r²SCAN gives Ti2VAl [#225] an average volume of titanium atoms by Bader partitioning of 12.9 Å^3, an average volume of vanadium atoms by Bader partitioning of 17.6 Å^3 and an average volume of aluminum atoms by Bader partitioning of 20.6 Å^3. r²SCAN predicts that Mn2Pd2PtCu2 [#12] has an average volume of manganese atoms by Bader partitioning of 10.7 Å^3, an average volume of palladium atoms by Bader partitioning of 16.4 Å^3, an average volume of platinum atoms by Bader partitioning of 19.4 Å^3 and an average volume of copper atoms by Bader partitioning of 12.0 Å^3. r²SCAN+U gives TlMnCr2O8 [#12] an average volume of thallium atoms by Bader partitioning of 29.2 Å^3, an average volume of manganese atoms by Bader partitioning of 7.7 Å^3, an average volume of chromium atoms by Bader partitioning of 7.3 Å^3 and an average volume of oxygen atoms by Bader partitioning of 16.2 Å^3. r²SCAN gives Ho2Ru2O7 pyrochlore an average volume of holmium atoms by Bader partitioning of 12.6 Å^3, an average volume of ruthenium atoms by Bader partitioning of 11.1 Å^3 and an average volume of oxygen atoms by Bader partitioning of 11.7 Å^3. r²SCAN predicts that SrCu3Zn [#74] has an average volume of strontium atoms by Bader partitioning of 20.2 Å^3, an average volume of copper atoms by Bader partitioning of 18.1 Å^3 and an average volume of zinc atoms by Bader partitioning of 19.8 Å^3. r²SCAN+U+rVV10 predicts that C12H24Ca2N6NiO24 [#2] has an average volume of calcium atoms by Bader partitioning of 11.5 Å^3, an average volume of nickel atoms by Bader partitioning of 8.9 Å^3, an average volume of carbon atoms by Bader partitioning of 7.1 Å^3, an average volume of oxygen atoms by Bader partitioning of 16.5 Å^3, an average volume of nitrogen atoms by Bader partitioning of 10.7 Å^3 and an average volume of hydrogen atoms by Bader partitioning of 2.5 Å^3. r²SCAN predicts that SrTbAl3O7 [Cmm2] has an average volume of strontium atoms by Bader partitioning of 16.9 Å^3, an average volume of terbium atoms by Bader partitioning of 14.4 Å^3, an average volume of aluminum atoms by Bader partitioning of 3.5 Å^3 and an average volume of oxygen atoms by Bader partitioning of 16.2 Å^3. r²SCAN gives Mg3Rh3Bi [#166] an average volume of magnesium atoms by Bader partitioning of 6.1 Å^3, an average volume of rhodium atoms by Bader partitioning of 26.8 Å^3 and an average volume of bismuth atoms by Bader partitioning of 25.2 Å^3.